According to PBEsol, CaCu₂Se₂ (space group No. 164) has an elastic constant C44 of -3.55 GPa.
According to PBEsol, Pb₄CdSnSe₆ (space group No. 164) has an elastic constant C44 of 35.78 GPa, a Hill-averaged Poisson ratio of 0.303, a polycrystalline longitudinal elastic wave velocity vl of 3.398 km s⁻¹, a polycrystalline shear wave velocity of 1.805 km s⁻¹ and a Debye temperature derived from elastic moduli of 200.2 K.